Calculated properties

Crystal & Symmetry & System & Functional & Holes' deformation potential [eV] \\
\hline
Ge$_{2}$SiS$_{6}$ & C2/c & - & strained cells' levels (r2SCAN, without spin-orbit coupling) & 1.2 \\
ordered Mg$_{0.5}$Hg$_{0.5}$Te$_{0.5}$Se$_{0.5}$ & R3m & - & strained cells' levels (r2SCAN, without spin-orbit coupling) & 2.3 \\
Ga$_{2}$SiSe & I$\bar{4}$2d & - & strained cells' levels (r2SCAN, without spin-orbit coupling) & 1.5 \\
ordered CdTe$_{0.75}$Se$_{0.25}$ & P$\bar{4}$3m & - & strained cells' levels (r2SCAN, without spin-orbit coupling) & 1.9 \\
AgAlSnSe$_{4}$ & I$\bar{4}$ & - & strained cells' levels (r2SCAN, without spin-orbit coupling) & 1.3 \\
MgIn$_{2}$GeN$_{4}$ & I$\bar{4}$2m & - & strained cells' levels (r2SCAN, without spin-orbit coupling) & 1.6 \\
AgCuCdSiSe$_{4}$ & I$\bar{4}$ & - & strained cells' levels (r2SCAN, without spin-orbit coupling) & 1.7 \\
ordered CdTe$_{0.2}$Se$_{0.8}$ & P3m1 & - & strained cells' levels (r2SCAN, without spin-orbit coupling) & 2.9 \\
Li$_{2}$PtO$_{2}$ & Immm & - & strained cells' levels (r2SCAN, without spin-orbit coupling) & 2.2 \\
kesterite Ag$_{2}$ZnSnTe$_{4}$ & - & - & strained cells' levels (r2SCAN, without spin-orbit coupling) & 2.9 \\
stannite Cu2ZnSiS4 & I-42m & - & strained cells' levels (r2SCAN, without spin-orbit coupling) & 1.3 \\
PSe2 & P21 & - & strained cells' levels (r2SCAN, without spin-orbit coupling) & 1.0 \\
corundum-type indium sulfide & - & - & strained cells' levels (r2SCAN, without spin-orbit coupling) & 0.7 \\
BiSc$_{3}$S$_{6}$ & P2$_{1}$/m & - & strained cells' levels (r2SCAN, without spin-orbit coupling) & 0.9 \\
HfSnS$_{3}$ & Pnma & - & strained cells' levels (r2SCAN, without spin-orbit coupling) & 2.3 \\
RbAuS$_{3}$ & C2/c & - & strained cells' levels (r2SCAN, without spin-orbit coupling) & 0.7 \\
Mg4ZnSe5 & Cmc21 & temperature: 900, bands: hse06, carriers: holes, doping: 19 & strained cells' levels (r2SCAN, without spin-orbit coupling) & 2.2 \\
Ba2SbBr & R-3m & - & strained cells' levels (r2SCAN, without spin-orbit coupling) & 1.6 \\
Ga2SiTe & I-42d & - & strained cells' levels (r2SCAN, without spin-orbit coupling) & 1.8 \\
Sb$_{2}$TeSe$_{2}$ & R3m & - & strained cells' levels (r2SCAN, without spin-orbit coupling) & 4.1 \\
aluminum monosulfide & R3m & - & strained cells' levels (r2SCAN, without spin-orbit coupling) & 3.8 \\
ordered Mg$_{0.75}$Cd$_{0.25}$Se & P$\bar{4}$3m & - & strained cells' levels (r2SCAN, without spin-orbit coupling) & 1.2 \\
Ag2InGaS4 & I-4 & - & strained cells' levels (r2SCAN, without spin-orbit coupling) & 2.6 \\
ordered Mg$_{0.75}$Hg$_{0.25}$Te & I$\bar{4}$2m & temperature: 600, bands: hse06, carriers: holes, doping: 19 & strained cells' levels (r2SCAN, without spin-orbit coupling) & 1.0 \\
ordered Cd$_{0.75}$Zn$_{0.25}$Se & P$\bar{4}$3m & - & strained cells' levels (r2SCAN, without spin-orbit coupling) & 1.8 \\
Ca6Sn2NF & Fm-3m & temperature: 600, bands: hse06, carriers: holes, doping: 19 & strained cells' levels (r2SCAN, without spin-orbit coupling) & 3.9 \\
Zn$_{3}$Te$_{2}$Se & Imm2 & temperature: 900, bands: hse06, carriers: holes, doping: 19 & strained cells' levels (r2SCAN, without spin-orbit coupling) & 2.6 \\
chalcopyrite copper gallium telluride & I$\bar{4}$2d & - & strained cells' levels (r2SCAN, without spin-orbit coupling) & 2.2 \\
wurtzite cadmium selenide & P6$_{3}$mc & - & strained cells' levels (r2SCAN, without spin-orbit coupling) & 1.8 \\
LaGaSe$_{2}$ & Pm & - & strained cells' levels (r2SCAN, without spin-orbit coupling) & 2.1 \\
ordered Mg$_{0.75}$Zn$_{0.25}$Te & P$\bar{4}$3m & temperature: 900, bands: hse06, carriers: holes, doping: 19 & strained cells' levels (r2SCAN, without spin-orbit coupling) & 1.2 \\
ordered AgGaSe$_{0.5}$S$_{1.5}$ & C2 & temperature: 600, bands: hse06, carriers: holes, doping: 19 & strained cells' levels (r2SCAN, without spin-orbit coupling) & 2.4 \\